Computed values

Within OFR2, orthorhombic CuSi in Immm, no. 71 is found to have a calculated E_gap of 0.0 eV.